Simulation summary

Formula	Space group	System	Theory	Result
hexagonal Zr4AlC2P	P-6m2, No. 187	-	r²SCAN	DOS within ~0.2 eV of EF 0.399 states/eV per atom
tetragonal Cs2SnCl4I2	I4/mmm, No. 139	-	GGA-PBEsol	effective mass of electrons 0.38 m0
cubic TaIrSi (tantalum iridium silicide)	F-43m, No. 216	-	HSE	theoretical energy band gap 1.49 eV
trigonal Ga4Al4TeSe7	P3m1, No. 156	+2% uniaxial strain along [11-20], other dimensions held	rVV10	lowest zone-center optical phonon frequency (negative if imaginary) 12.04 1/cm